First-principles data

Task: estimate the r²SCAN result for Pt3In2Sn (Cmcm).
Answer: density of states at the Fermi level 0.34 per eV per atom

Task: estimate the r²SCAN result for SrHfCu4Al2 (P-6m2).
Answer: density of states at the Fermi level 0.37 per eV per atom

Q: What does r²SCAN give for ScCo4Sb2 (P42/mnm)?
A: The density of states at the Fermi level is 0.50 per eV per atom.

Q: What does r²SCAN give for SrZn3Al (I4mm)?
A: The density of states at the Fermi level is 0.43 per eV per atom.

Task: estimate the r²SCAN result for AgCr2S4 (C2/m).
Answer: density of states at the Fermi level 0.40 per eV per atom

Q: What does r²SCAN give for SrAg3Ga2 (C2/m)?
A: The density of states at the Fermi level is 0.42 per eV per atom.

Q: What does r²SCAN give for Sr6Ca12Mg (R-3)?
A: The density of states at the Fermi level is 1.29 per eV per atom.

Q: What does r²SCAN+rVV10 give for La6Sn2AsSe3 (C2/m)?
A: The density of states at the Fermi level is 0.26 per eV per atom.

Task: estimate the r²SCAN result for Sc3ZrZn8 (P3m1).
Answer: density of states at the Fermi level 0.57 per eV per atom

Q: What does r²SCAN give for HfWMn (Imma)?
A: The density of states at the Fermi level is 0.45 per eV per atom.

Q: What does r²SCAN give for MoIr2Si3 (Pmc2_1)?
A: The density of states at the Fermi level is 0.72 per eV per atom.

Task: estimate the r²SCAN result for SrIrCuSi2 (I-4m2).
Answer: density of states at the Fermi level 0.41 per eV per atom

Task: estimate the r²SCAN result for CaLaPd5As2 (P4/mmm).
Answer: density of states at the Fermi level 0.22 per eV per atom

Task: estimate the r²SCAN result for CaRhSn (Pnma).
Answer: density of states at the Fermi level 0.58 per eV per atom

Q: What does r²SCAN give for CaPt3AuB (P6/mmm)?
A: The density of states at the Fermi level is 0.25 per eV per atom.

Q: What does r²SCAN give for Nb2RhSi2 (C2/m)?
A: The density of states at the Fermi level is 0.36 per eV per atom.

Q: What does r²SCAN+rVV10 give for Y4NiTe3 (Cmmm)?
A: The density of states at the Fermi level is 0.47 per eV per atom.

Q: What does r²SCAN give for Rh4CuGe2 (R-3m)?
A: The density of states at the Fermi level is 0.45 per eV per atom.

Q: What does r²SCAN give for NaHg6Tl (P4/mmm)?
A: The density of states at the Fermi level is 0.30 per eV per atom.

Q: What does r²SCAN give for SrCu3 (P6_3/mmc)?
A: The density of states at the Fermi level is 0.38 per eV per atom.

Q: What does r²SCAN+rVV10 give for BaCuVTe3 (Cmcm)?
A: The density of states at the Fermi level is 0.46 per eV per atom.

Q: What does r²SCAN+rVV10 give for Tl3RhCl7 (Cm)?
A: The density of states at the Fermi level is 0.65 per eV per atom.

Q: What does r²SCAN give for TbPdTl (P-62m)?
A: The density of states at the Fermi level is 0.77 per eV per atom.

Task: estimate the r²SCAN result for TiMnGaC (P-3m1).
Answer: density of states at the Fermi level 0.26 per eV per atom